According to rev-vdW-DF2, the band of the Si-O stretch of OH bonded to Si (the lower in wavenumber of 2 such; one mode per cell) at the reacting site before the step O-H* + O-Hf(C5H5)(NMe2)2* → (O)2Hf(C5H5)(NMe2)* + HNMe2 (earlier: HfCp(NMe2)3 binds at O-H and loses NMe2 as HNMe2) on amorphous SiO2 with a surface OH density of 4.1 nm⁻² (cell covering 1.5 square nanometres) (remark: such values missed their lab check in r2SCAN+rVV10; one small patch, and a learned potential made the glass) has a wave number (harmonic) of 895 cm⁻¹.